Simulation summary

Crystal; Case; Theory; Remark; ¹⁷O quadrupolar coupling constant C_Q [MHz]; Asymmetry parameter η of the electric field gradient tensor
low-density a-InGaZnO4 (ρ = 5.53 g/cm³); "O atom (bonded to 1 In, 1 Ga and 2 Zn; 3.05 Å from the defect) at interstitial H (charge -1; as H on metal; nearest metals Zn at 1.7 Å, In at 1.9 Å, Zn at 2.9 Å, In at 2.9 Å and In at 3.4 Å)"; DFT-r2SCAN; "such values missed their lab check; a learned potential made the glass; usually not the lowest form at this charge"; -3.33; 0.68